When L12 Pd3Ti (111) is calculated with RPBE, the DFT-RPBE adsorption energy E_ads of O is -0.39 eV, the energy of adsorption of OH (GGA-RPBE) is -0.84 eV and the RPBE-calculated ΔE_ads(O) − ΔE_ads(OH) is 0.45 eV. When kesterite SnBeCu2S4 is calculated with r2SCAN, the enthalpy of formation is -0.63 eV atom⁻¹. We ran r2SCAN on NdZnAsO in P4/nmm (remark: no self-trapped carrier was found) and found that its self-trapping energy for holes is 0.00 eV. When GaInAg2O4 in P-3m1 is calculated with r2SCAN, the equilibrium crystal shape (ECS) elongation is 2.03, the flatness of the equilibrium crystal habit is 1, the relative area of the most exposed facet family in the Wulff construction is 70 %, the Wulff-averaged surface energy is 0.821 J/m2, the formation energy of a 5 nm nanoparticle is -1.189 eV atom⁻¹ and the Wulff shape sphericity Ψ is 0.86. We ran a search for surface states (r²SCAN) on pyrite-type PtN2 (remark: a learned potential puts a cut that couldn't be used 0.27 J/m² lower) and found that its computed energy range of the band gap covered by surface states is 1.66 eV. We ran r²SCAN+U on V3Ti2Li3O10 in C2/m and found that its D_calc is 3.89 g/cm^3 and its formation energy ΔEcp relative to the most competing phases is 56 meV atom⁻¹. We ran PBEsol on SnAl2Ti5 in I4/mmm and found that its Wulff-averaged surface energy is 1.84 J/m2, its flatness of the equilibrium crystal habit is 1, its equilibrium crystal shape (ECS) elongation is 1.02, its Wulff shape sphericity Ψ is 0.93 and its formation energy of a 5 nm nanoparticle is -0.122 eV atom⁻¹. When SnGa4O8 in C2/m is calculated with HSE06, the enthalpy of formation is -1.89 eV atom⁻¹. We ran r2SCAN on Zr2Dy2O7 pyrochlore and found that its D_calc is 7.14 g/cm^3 and its formation energy ΔEcp relative to the most competing phases is 55 meV atom⁻¹. In the lab, Zr2Dy2O7 (fluorite, Fm-3m) shows a density of 7.273 g/cm³ (theoretical full density). We ran r2SCAN on Nb24Hf8C31O in Pm-3m (spin-restricted) and found that its mean atomic volume is 11.6 A^3/atom. We ran r²SCAN+rVV10 on Pb7SnTe8 in Fm-3m and found that its equilibrium crystal shape (ECS) elongation is 1, its flatness of the equilibrium crystal habit is 1, its relative area of the most exposed facet family in the Wulff construction is 49 %, its Wulff-averaged surface energy is 0.384 J/m2, its formation energy of a 5 nm nanoparticle is -0.356 eV atom⁻¹ and its Wulff shape sphericity Ψ is 0.93. When Ga3Fe5 in Cmmm is calculated with r2SCAN, the formation energy of the most stable exchange antisite pair is 0.42 eV. We ran r2SCAN on a F(i) center in MgSi in P21/m and found that its binding energy (BE) of one additional F atom is 4.00 eV, its excess volume of the cell with one added F atom over the pristine cell is 10.1 Å3 and its Δμ_tot of the cell upon incorporation of a single F atom is 0.00 μB. When Ca2Pt2Ge in C2/c is calculated with LDA, the shear modulus G is 40 GPa and the elastic modulus is 105 GPa. We ran HSE06+D3 on Sb4As2Se3 in P-3m1 and found that its computed bandgap is 0.00 eV. When Ag3MgBa4 in Pmm2 is calculated with r2SCAN, the D_calc is 4.82 g/cm^3, the formation energy ΔEcp relative to the most competing phases is 27 meV atom⁻¹ and the DOS at the Fermi level is 0.74 per eV per atom.